Crystal	System	Functional	Remark	Lower-bound estimate of the decadic logarithm of the uptake-rate ratio of TiN(100) to SiO2 at 150 °C	Lower-bound estimate of the decadic logarithm of the uptake-rate ratio of TiN(100) to SiO2 at 250 °C	Lower-bound estimate of the decadic logarithm of the uptake-rate ratio of TiN(100) to SiO2 at 350 °C	Upper bound on log10(r_TiN(100)/r_SiO2) at 150 °C	Upper bound on log10(r_TiN(100)/r_SiO2) at 250 °C	Upper bound on log10(r_TiN(100)/r_SiO2) at 350 °C
bare TiN(100) versus amorphous SiO2 with 4.1 OH per nm²	initial uptake of (1-ethyl-1,4-cyclohexadiene)(ethylbenzene)ruthenium after the inhibitor butylphosphonic acid (100 Pa; a layer with a one-molecule gap in each cell wherever it stays), precursor at 10 Pa	transition-state theory on rev-vdW-DF2//r2SCAN+rVV10 (no better than guessing on published processes)	this method missed its lab check on sticking probabilities; first steps on ideal surfaces, not a film's selectivity; one patch of a glass that a learned potential made; the limits are for a further step that takes 1 s or no time; the reference surface relaxed to a lower form; the slab has a lower form; this approach missed its lab check on selectivity; uptake on SiO2 is rough; uptake on TiN(100) may be too low	-49.7	-39.9	-33.2	-42.5	-34.7	-29.1